Computed values

Compound; Case; Theory; Remark; Thermochemical threshold energy at 0 K [eV]
F⁺ fragment ion production via e⁻ + SnF₃I → SnF₂I + F⁺ + 2e⁻ in the gas phase; -; PBE0-D3(BJ)//ωB97X-D3(BJ); not checked against measurements; 21.78
gas-phase dissociative ionization e⁻ + PMe2Ph → PMePh + CH3⁺ + 2 e⁻; -; PBE0-D3(BJ)//ωB97X-D3(BJ); not checked against measurements; 12.85
H⁺ fragment ion production via e⁻ + SiH₂(NSi₂H₆) → SiH(NSi₂H₆) + H⁺ + 2e⁻ in the gas phase; -; r2SCAN-D4//ωB97X-D3(BJ); not checked against measurements; 16.16
the gas-phase ion-pair formation e⁻ + SnF → Sn⁺ + F⁻ + e⁻; -; CCSD(T)//ωB97X-D3(BJ); not checked against measurements; 8.69
gas-phase dissociative ionization e⁻ + WO2(OMe) → WO(OMe)⁺ + O + 2 e⁻; -; CCSD(T)//ωB97X-D3(BJ); "not checked against measurements; a ground state's spin is unsure"; 14.97
gas-phase dipolar dissociation e⁻ + RuH(CO)₄ → RuH(CO)₃⁻ + CO⁺ + e⁻; -; ωB97M-V//ωB97X-D3(BJ); not checked against measurements; 13.53
the gas-phase dissociative electron attachment e⁻ + IBr → I⁻ + Br; -; B2GP-PLYP-D3(BJ)//ωB97X-D3(BJ); not checked against measurements; -1.27
gas-phase dissociative electron attachment e⁻ + ReO2(OMe) → ReO2⁻ + OCH3; -; PBE0-D3(BJ)//ωB97X-D3(BJ); not checked against measurements; 2.26
gas-phase dissociative electron attachment e⁻ + GaMe(OMe)2 → Ga(OMe)2 + CH3⁻; -; PBE0-D3(BJ)//ωB97X-D3(BJ); not checked against measurements; 3.20
the gas-phase ion-pair formation e⁻ + HNEtMe → NHEt⁺ (rearranged) + CH3⁻ + e⁻; parent molecule: ethylmethylamine; ωB97M-V//ωB97X-D3(BJ); not checked against measurements; 8.66
gas-phase dissociative electron attachment e⁻ + IrMe(CO)3 → Ir(CO)3⁻ + CH3; -; PBE0-D3(BJ)//ωB97X-D3(BJ); not checked against measurements; 0.15
gas-phase ion-pair formation e⁻ + Zr(tBu)Cl3 → Zr(tBu)Cl2⁺ + Cl⁻ + e⁻; -; PBE0-D3(BJ)//ωB97X-D3(BJ); not checked against measurements; 8.03
Cl⁺ fragment ion production via e⁻ + BCl₂(PH₃) → BCl(PH₃) + Cl⁺ + 2e⁻ in the gas phase; -; B2GP-PLYP-D3(BJ)//ωB97X-D3(BJ); "not checked against measurements; a ground state's spin is unsure; a ligand is only loosely held, with no true bond"; 17.24
gas-phase dissociative ionization e⁻ + SnEtCl2 → SnCl2 + C2H5⁺ + 2 e⁻; -; r2SCAN-D4//ωB97X-D3(BJ); not checked against measurements; 9.10
dissociative electron ionisation of an isolated TeBr₄ molecule into TeBr₃⁺, atomic bromine and 2 outgoing electrons; -; B2GP-PLYP-D3(BJ)//ωB97X-D3(BJ); not checked against measurements; 9.38
electron-impact ion-pair formation from gas-phase ZrCl₃(NC₄H₈) yielding ZrCl₃⁻ and rearranged NC₄H₈⁺; ligand: pyrrolidino; PBE0-D3(BJ)//ωB97X-D3(BJ); "not checked against measurements; a ground state's spin is unsure"; 7.73
gas-phase dissociative electron attachment e⁻ + Ru(allyl)(CO)2 → Ru(allyl)(CO)⁻ + CO; -; r2SCAN-D4//ωB97X-D3(BJ); "not checked against measurements; a ground state's spin is unsure"; 1.23
gas-phase dipolar dissociation e⁻ + Pd(CO)₄ → Pd(CO)₃⁻ + CO⁺ + e⁻; -; ωB97M-V//ωB97X-D3(BJ); not checked against measurements; 13.98
gas-phase dissociative ionization e⁻ + InMe2(NHtBu) → InMe2⁺ + NHtBu + 2 e⁻; -; B2GP-PLYP-D3(BJ)//ωB97X-D3(BJ); not checked against measurements; 8.83
gas-phase ion-pair formation e⁻ + ScCp → Sc⁺ + Cp⁻ + e⁻; -; PBE0-D3(BJ)//ωB97X-D3(BJ); not checked against measurements; 8.38
dissociative electron attachment to gas-phase PH₂(SH) yielding PH(SH)⁻ + H; -; ωB97M-V//ωB97X-D3(BJ); not checked against measurements; 1.88
dissociative electron attachment to gas-phase TaCl₄(NC₄H₈) yielding TaCl₃(NC₄H₈)⁻ + Cl; ligand: pyrrolidino; ωB97M-V//ωB97X-D3(BJ); "not checked against measurements; a ground state's spin is unsure"; 2.73
the gas-phase ion-pair formation e⁻ + GaH → Ga⁺ + H⁻ + e⁻; -; ωB97M-V//ωB97X-D3(BJ); not checked against measurements; 7.95
the gas-phase dissociative electron attachment e⁻ + Mg(iPr-amd) → Mg + iPr-amd⁻; iPr-amd: N,N'-diisopropylacetamidinato; PBE0-D3(BJ)//ωB97X-D3(BJ); not checked against measurements; 0.75